Simulation summary

compound & system & functional & remark & ¹⁷O quadrupolar coupling constant C_Q [MHz] \\
\hline
a-InGaZnO₄ cooled at a rate of 270 × 10¹² K/s & O atom (bonded to 2 In and 1 Ga at 1.84 to 2.08 Å), pristine structure from quench run 7 & r2SCAN with semicore states & such values missed their lab check; a learned potential made the glass & 5.35 \\